Calculated properties

Formula; Case; Functional; Nearest-neighbor Co–O distance (6 O atoms) [Å]; Spring constant along the Co–O axis for each of the 6 nearest O atoms [eV/Å²]
magnesia; Co on the Mg site, charge state +1; r2SCAN; 1.99; 4.7